Calculated properties

In experiments on CuAlS2 (chalcopyrite, I-42d), the density is 3.47 g/cm³. When CuAlS₂ in R3m is calculated with HSE06, the density is 3.861 g/cm³, the mean distance to the nearest neighbour is 2.308 Å, the lattice constant a is 3.553 Å, the lattice constant c is 18.25 Å and the mean distance from the Cu site to its 4 nearest neighbours is 2.349 Å.

When RbScS₂ in P6₃/mmc is calculated with r²SCAN, the density is 3.314 g/cm³, the mean distance to the nearest neighbour is 2.786 Å, the lattice constant a is 3.851 Å, the lattice constant c is 15.18 Å and the mean distance from the Rb site to its 6 nearest neighbours is 3.271 Å.

When MnCo₆ in C2/m is calculated with PBEsol (remark: doubtful), the density is 9.422 g/cm³, the mean distance to the nearest neighbour is 2.431 Å, the lattice constant a is 10.68 Å, the lattice constant b is 2.434 Å, the lattice constant c is 5.984 Å and the β of the conventional cell is 112.2 °.

We ran r²SCAN on Cd₃Y₂O₆ in R3m and found that its density is 5.748 g/cm³, its mean distance to the nearest neighbour is 2.200 Å, its lattice constant a is 3.666 Å, its lattice constant c is 45.51 Å and its mean distance from the Cd site to its 4 nearest neighbours is 2.218 Å.